Crystal; System; Theory; Remark; Core-level C 1s binding-energy shift (relative to C bonded to 2 H, N and C in gaseous SiH3(NEt2)) [eV]
monoclinic HfO2(-111) hydroxylated to 2.3 bridged and 2.3 terminal OH groups/nm²; "C atom (bonded to 2 H, N and C; one of 2 alike) of intact adsorbed SiH3(NEt2), adsorbed at a surface density of 0.76 × 10¹⁴ per cm²"; PBEsol ΔSCF on r²SCAN+rVV10 geometries; not checked against measurements; -1.61